First-principles data

1. ordered In₀.₅Ga₀.₅S, two-dimensional structure: PBE+D3(BJ) calculated E_g^dir 2.220 eV
2. ordered AlP₀.₆As₀.₄ (space group R3m): DFT (PBE) calculated E_g^dir 2.223 eV
3. CaCH2O3Cl (space group C2/m): r²SCAN+D3(BJ) calculated E_g^dir 4.085 eV
4. MoSSe (space group Cm): HSE06@PBE calculated E_g^dir 1.665 eV
5. CdZnIn4O8 (space group F-43m): PW91 calculated E_g^dir 1.222 eV
6. Zn2PI (space group R3m), at 0.5 GPa: r2SCAN meta-GGA calculated E_g^dir 1.359 eV
7. rocksalt ytterbium monoselenide, +2% (001) biaxial strain: HSE06 hybrid DFT (remark: 4f levels left out) calculated E_g^dir 3.643 eV
8. PbZrBa₂O₆ (space group P4/mmm): HSEsol calculated E_g^dir 1.714 eV